formula, space group, system, method, remark, result
ZrNbNi12Sb2, I4/mmm, -, PET-OMat-S (machine-learned potential), -, lowest optical-branch frequency at the BZ center (negative for an imaginary mode) 93.59 1/cm
BaTiSn2O6, P4mm, -, MACE-MPA-0 (machine-learned potential), doubtful: it relaxed to a cell whose proportions differ from the given one's by over 8%, lowest optical-branch frequency at the BZ center (negative for an imaginary mode) -100.5 1/cm
PtMn8, I4/mmm, -, PET-OMat-S (machine-learned potential), -, lowest optical-branch frequency at the BZ center (negative for an imaginary mode) 98.61 1/cm
NbV2Sb, Cmcm, -, PET-MAD-S 1.6 (machine-learned potential), -, lowest optical-branch frequency at the BZ center (negative for an imaginary mode) -43.10 1/cm
YWAs3, P21/m, -, PBEsol, -, lowest optical-branch frequency at the BZ center (negative for an imaginary mode) 34.27 1/cm
NaICl2, P63/mmc, -, SOGGA11, -, lowest optical-branch frequency at the BZ center (negative for an imaginary mode) 37.48 1/cm
Hf2ZrTiSi4, Pm, -, SevenNet-0 (machine-learned potential), -, lowest optical-branch frequency at the BZ center (negative for an imaginary mode) 88.81 1/cm
RbAlSe2O8, P-3m1, -, PBEsol, -, lowest optical-branch frequency at the BZ center (negative for an imaginary mode) -148.2 1/cm
PbFe4As10O22, P-1, "+1% biaxial strain in the (001) plane, other dimensions held", r2SCAN+rVV10, not the ground state, lowest optical-branch frequency at the BZ center (negative for an imaginary mode) 36.83 1/cm
Zn5Sc3, Cmmm, -, PBEsol, -, lowest optical-branch frequency at the BZ center (negative for an imaginary mode) 25.09 1/cm
MnAu4Mg3, I4/mmm, -, MACE-MPA-0 (machine-learned potential), -, lowest optical-branch frequency at the BZ center (negative for an imaginary mode) 48.94 1/cm
barium thiosilicate, Ama2, -, SevenNet-0 (machine-learned potential), -, lowest optical-branch frequency at the BZ center (negative for an imaginary mode) 24.07 1/cm
Fe12Si5, R32, -, PET-OMat-S (machine-learned potential), -, lowest optical-branch frequency at the BZ center (negative for an imaginary mode) 71.00 1/cm
LaFe2C2, I4/mmm, -, r2SCAN, -, lowest optical-branch frequency at the BZ center (negative for an imaginary mode) 96.99 1/cm
LaCuZnGe2, I-4m2, -, PBEsol, -, lowest optical-branch frequency at the BZ center (negative for an imaginary mode) -49.57 1/cm
KHgN3O6, R3, -, PBEsol, -, lowest optical-branch frequency at the BZ center (negative for an imaginary mode) 62.73 1/cm; mean high-frequency relative permittivity 3.665; zero-frequency electronic refractive index (directional average) 1.914; birefringence (n_e − n_o) -0.035
K2TlNbO4, I-42m, -, SevenNet-l3i5 (machine-learned potential), -, lowest optical-branch frequency at the BZ center (negative for an imaginary mode) -72.18 1/cm
Co4AsP3Se4, Cm, -, PET-MAD-S 1.6 (machine-learned potential), -, lowest optical-branch frequency at the BZ center (negative for an imaginary mode) 147.9 1/cm
Mn2Au4Ni3, C2/m, -, PET-OMat-S (machine-learned potential), -, lowest optical-branch frequency at the BZ center (negative for an imaginary mode) 59.00 1/cm
Hf2PdNiSi4, Pm, -, PET-OMat-S (machine-learned potential), -, lowest optical-branch frequency at the BZ center (negative for an imaginary mode) 42.03 1/cm
LiNCO, R3m, -, PET-MAD-S 1.6 (machine-learned potential), -, lowest optical-branch frequency at the BZ center (negative for an imaginary mode) 48.67 1/cm
Ta2Re7, P-3m1, -, MACE-MPA-0 (machine-learned potential), -, lowest optical-branch frequency at the BZ center (negative for an imaginary mode) 72.04 1/cm
Y2OsPt3Si4, P-4m2, -, PBEsol, -, lowest optical-branch frequency at the BZ center (negative for an imaginary mode) 68.09 1/cm
Ba2SrZr3O9, Pmm2, -, SevenNet-0 (machine-learned potential), -, lowest optical-branch frequency at the BZ center (negative for an imaginary mode) 43.63 1/cm